Calculations on Cr(110) bonded to LiNbO3(11−20) (lithium niobate structure) with r2SCAN+rVV10 yield a metal–substrate distance of 1.29 Å.

With r2SCAN with HSE06 band edges, we obtain for Bi3Ta on top of a-ZrO2 (remark: a learned potential made the glass; doubtful) a Schottky barrier height for holes of 3.745 eV.

With r2SCAN+rVV10, we obtain for the bcc W(111)/trigonal ZrSe2(0001) interface a minimum interfacial distance of 2.39 Å and an interface dipole barrier of -0.96 eV.

With r2SCAN+rVV10, we obtain for P-4m2 CdZnTe2(112) [zincblende (110)] on P-3m1 ZrS2(0001) an ideal work of separation of 0.19 J/m^2, a minimum interfacial distance of 3.51 Å and an interface dipole barrier of -0.13 eV.

Calculations on β-AlIn0.25Ga0.75O3/β-AlGaO3 on β-AlGaO3(001) with a dielectric-dependent hybrid + spin-orbit coupling (remark: this method failed a lab check: barrier for holes) yield a barrier height for holes going from β-AlIn0.25Ga0.75O3 to β-AlGaO3 of 0.016 eV.

With r2SCAN+rVV10, we obtain for Rh(111) bonded to NiSi(011) (MnP structure) (remark: this method failed its lab check) an ideal work of separation of 4.39 J/m^2, an adhesion work (no more than twice the surface energy of the metal) of 4.39 J/m^2 and a contact angle (CA) of 50 degrees.

With r2SCAN+rVV10 with HSE06 band edges, we obtain for Pm-3m RuAl(110) on P21 Te2O5(001) (remark: this method failed a lab check: a barrier's change between two metals on one substrate) a Schottky barrier height for electrons of 0.61 eV and a Schottky barrier height for holes of 2.73 eV.

Calculations on a fcc Ag(111) contact on rhombohedral GeTe(11-20) with r2SCAN+rVV10 with HSE06 band edges (remark: this method failed a lab check: a barrier's change between two metals on one substrate) yield a Schottky barrier height for electrons of 0.49 eV.

Calculations on P-4m2 Si3Ge(112) [diamond structure (110)] on I-42d ZnGeAs2(110) with DFT-HSE06 (remark: not checked against measurements) yield a barrier height for holes going from Si3Ge to ZnGeAs2 of -0.05 eV and a barrier height for electrons going from ZnGeAs2 to Si3Ge of -0.25 eV.

Calculations on the hexagonal MoS2(0001)/chalcopyrite CuInTe2(103) interface with r2SCAN+rVV10 yield an ideal work of separation of 0.26 J/m^2, a minimum interfacial distance of 2.25 Å and an interface dipole barrier of -0.08 eV.

With r2SCAN+rVV10, we obtain for the tetragonal Cr5B3(112)/cubic PbS(111) interface (remark: this method failed a lab check: work of separation) an ideal work of separation of 2.45 J/m^2.

Calculations on crystalline HfWC2 on top of a-HfSiO4, with 7 O/nm² at the interface with DFT-r2SCAN (remark: a learned potential made the glass) yield a vacuum work function of the separated metal slab of 5.026 eV.

With r2SCAN+rVV10, we obtain for the hexagonal CdSe(10-10)/marcasite-type OsSb2(101) interface an ideal work of separation of 0.91 J/m^2, a minimum interfacial distance of 2.67 Å and an interface dipole barrier of 0.26 eV.

With HSE06 + spin-orbit coupling, we obtain for the Mg0.9375Cd0.0625Te/Mg0.4375Cd0.5625Te heterojunction grown on CdTe(001) a barrier height for electrons going from Mg0.9375Cd0.0625Te to Mg0.4375Cd0.5625Te of -0.494 eV, a barrier height for holes going from Mg0.9375Cd0.0625Te to Mg0.4375Cd0.5625Te of -0.333 eV, a calculated band gap of Mg0.9375Cd0.0625Te of 2.767 eV and a calculated band gap of Mg0.4375Cd0.5625Te of 1.941 eV.

With r2SCAN+rVV10, we obtain for the rhombohedral SrSn2As2(0001)/α-SrTa2O6(101) interface (remark: this method failed a lab check: work of separation) an ideal work of separation of 0.41 J/m^2.

Calculations on 1L PbI2 contacted by Td-WTe2 with r2SCAN+rVV10 yield a work of separation without relaxation of 0.196 J/m^2, an interlayer spacing at the contact of 3.573 Å, a work function Φ of the contact of 4.589 eV and a VL shift on addition of the two-dimensional layer of -0.029 eV.